DFT results

Calculations on a sheet of Ni5AsTe2 in I4/mmm (2 layers) with HSE06+D3(BJ) yield a N(E) within ~0.2 eV of E$_F$ of 0.387 states/eV per atom.